CdSnO2 [#25], neutral Cd vacancy defect (site 1 of 2), 24-atom cell, μi = μi(pure element) by rev-vdW-DF2 (remark: doubtful: a label or description may not fit the structure that was computed) → formation energy 2.44 eV
WMoRuIr [#47], neutral Ir vacancy defect, 32-atom cell, μi = μi(pure element) by r2SCAN+SOC (remark: doubtful: it includes the strain energy of another functional's geometry) → formation energy 3.78 eV
PbSn4S5 [#79], neutral Sn antisite on the S site (next to 1 Pb and 5 Sn), 30-atom cell, μi = μi(pure element) by PET-MAD-S 1.6 (machine-learned potential) → formation energy 1.89 eV
Nb7Mo [#123], neutral Nb vacancy defect (site 3 of 4), supercell size: 32 atoms, chemical potential limit: Nb-rich by r2SCAN+SOC (remark: doubtful: it includes the strain energy of another functional's geometry) → formation energy 2.93 eV
BaGa2Ge2 [#63], neutral Ba vacancy defect, 30-atom cell, μi = μi(pure element) by r2SCAN → formation energy 3.05 eV
Sr2Pt3PdAl4 [#115], neutral Al vacancy defect (site 1 of 3), 30-atom cell, μi = μi(pure element) by r2SCAN → formation energy 2.06 eV
Sc5As4Se [#87], neutral Sc vacancy defect (next to 4 As and 2 Se), 30-atom cell, μi = μi(pure element) by HSE06 (remark: doubtful: it includes the strain energy of another functional's geometry) → formation energy 3.56 eV
MgZnMo2N4 [P-3m1], neutral Mo vacancy, 32-atom cell, from the pure elements by LDA (remark: doubtful: it includes the strain energy of another functional's geometry) → formation energy 7.07 eV
Ti4GaC2 [#63], neutral Ga antisite on the Ti site (14-fold site), 42-atom cell, μi = μi(pure element) by HSE06 (remark: doubtful: it includes the strain energy of another functional's geometry) → formation energy 1.95 eV
La2Y2O [#123], neutral Y antisite on the La site, 30-atom cell, μi = μi(pure element) by r2SCAN → formation energy 0.26 eV
Mg5Zn3O8 [P2/m], neutral Mg vacancy (site 2 of 3), 32-atom cell, from the pure elements by vdW-DF2 (remark: doubtful: it includes the strain energy of another functional's geometry) → formation energy 8.15 eV
Zr3V2C5 [#166], neutral Zr vacancy defect (site 1 of 2), 40-atom cell, μi = μi(pure element) by WC (remark: doubtful: it includes the strain energy of another functional's geometry) → formation energy 8.35 eV
BaCa2ZnSe4 [Cmcm], neutral Se vacancy (next to 4 Ca), 32-atom cell, from the pure elements by HSE06 (remark: doubtful: it includes the strain energy of another functional's geometry) → formation energy 4.87 eV
Hf5CuSb3 [#193], neutral Hf vacancy defect (7-fold site), 36-atom cell, μi = μi(pure element) by PET-OMat-S (machine-learned potential) → formation energy 1.51 eV
Hf2TaNbC4 [I4/mmm], neutral Hf vacancy, 32-atom cell, from the pure elements by PBEsol → formation energy 7.18 eV
Ca2VO3 [#12], neutral Ca vacancy defect, 48-atom cell, μi = μi(pure element) by HSE06 (remark: doubtful: it includes the strain energy of another functional's geometry) → formation energy 3.82 eV
Sr2MgAu3Al4 [#115], neutral Al vacancy defect (site 2 of 3), 30-atom cell, μi = μi(pure element) by mBEEF (remark: doubtful: it includes the strain energy of another functional's geometry) → formation energy 1.72 eV
Pd9Au2Zn [#123], neutral Pd antisite on the Au site, 24-atom cell, μi = μi(pure element) by SevenNet-l3i5 (machine-learned potential) → formation energy 0.14 eV
Ca2NbPt3Ge4 [#115], neutral Pt antisite on the Ge site (site 2 of 3), 30-atom cell, μi = μi(pure element) by optB88-vdW (remark: doubtful: it includes the strain energy of another functional's geometry) → formation energy 0.31 eV
Ag2TcI6 [#148], neutral Li interstitial, 36-atom cell, μi = μi(pure element) by r2SCAN+rVV10 → formation energy -2.10 eV
CsRbCd2P2 [P-3m1], neutral Rb vacancy, 24-atom cell, from the pure elements by PET-OMat-S (machine-learned potential) → formation energy 1.59 eV
V3GaN [#63], neutral vanadium vacancy defect (site 2 of 2), 30-atom cell, μi = μi(pure element) by PET-OMat-S (machine-learned potential) → formation energy 2.09 eV
SnGe2STe2 [P3m1], neutral Sn vacancy, 24-atom cell, from the pure elements by TPSS → formation energy 0.98 eV
Tl2Cu2GeTe4 [Fmm2], neutral Te vacancy (site 2 of 2), 36-atom cell, from the pure elements by PET-OMat-S (machine-learned potential) → formation energy 1.11 eV
Ti3CoS6 [#148], neutral S vacancy defect, 30-atom cell, μi = μi(pure element) by r2SCAN+rVV10 (remark: doubtful: it includes the strain energy of another functional's geometry) → formation energy 3.32 eV
Sc4Pd2CuGa [R-3m], neutral Cu-on-Ga antisite, 32-atom cell, from the pure elements by MS-B86bl (remark: doubtful: it includes the strain energy of another functional's geometry) → formation energy 0.72 eV
ordered In0.25Ga0.75As0.25Sb0.75 [#160], neutral H interstitial, 32-atom cell, μi = μi(pure element) by PET-MAD-S 1.6 (machine-learned potential) → formation energy 0.92 eV
PtSnS [#29], neutral Pt vacancy defect, 24-atom cell, μi = μi(pure element) by r2SCAN+SOC (remark: doubtful: it includes the strain energy of another functional's geometry) → formation energy 2.97 eV
Zr2TiGeO8 [#21], neutral Zr vacancy defect, 48-atom cell, μi = μi(pure element) by PBEsol → formation energy 15.71 eV
LaAg3Sb2 [#164], neutral native La interstitial, 36-atom cell, μi = μi(pure element) by AM05 (remark: doubtful: it includes the strain energy of another functional's geometry) → formation energy 2.35 eV
Li4Sr3Ge2N6 [#12], neutral Ge vacancy defect, 45-atom cell, μi = μi(pure element) by rev-vdW-DF2 (remark: doubtful: it includes the strain energy of another functional's geometry) → formation energy 6.94 eV
Ir3InB [Pm-3m], neutral B vacancy, 40-atom cell, from the pure elements by PBEsol → formation energy 0.17 eV